Computed values

compound	symmetry	theory	result
PdHf4	I4/mmm	r2SCAN	bulk resistivity times mean free path along the axis where the product is largest 15.8 ×10⁻¹⁶ Ω m²
Ir4NiTi5	P4/mmm	r2SCAN	bulk resistivity times mean free path along the axis where the product is largest 9.76 ×10⁻¹⁶ Ω m²
CaFe2Ga2C	P4/mmm	r2SCAN	bulk resistivity times mean free path along the axis where the product is largest 33.2 ×10⁻¹⁶ Ω m²
ZrPdPtAu	I-4m2	r2SCAN	bulk resistivity times mean free path along the axis where the product is largest 17.7 ×10⁻¹⁶ Ω m²
SnRu5Hf4	P4/mmm	r2SCAN	bulk resistivity times mean free path along the axis where the product is largest 500 ×10⁻¹⁶ Ω m²
RhWNb2	P4/mmm	r2SCAN	bulk resistivity times mean free path along the axis where the product is largest 9.74 ×10⁻¹⁶ Ω m²
Sr2PdAu4Ga3	P-4m2	r2SCAN	bulk resistivity times mean free path along the axis where the product is largest 22.9 ×10⁻¹⁶ Ω m²
Y5Rh2Bi	I4/mcm	r2SCAN	bulk resistivity times mean free path along the axis where the product is largest 28.3 ×10⁻¹⁶ Ω m²; current spin polarisation P -15 %
UCo4B4	P42/nmc	r2SCAN	bulk resistivity times mean free path along the axis where the product is largest 44.1 ×10⁻¹⁶ Ω m²; current spin polarisation P -45 %
LaCoSi2	Cmcm	r2SCAN	bulk resistivity times mean free path along the axis where the product is largest 48.9 ×10⁻¹⁶ Ω m²
InRh2Si	Pmmn	r2SCAN	bulk resistivity times mean free path along the axis where the product is largest 27.4 ×10⁻¹⁶ Ω m²
Nb2YSi2	I4/mmm	r2SCAN	bulk resistivity times mean free path along the axis where the product is largest 33.0 ×10⁻¹⁶ Ω m²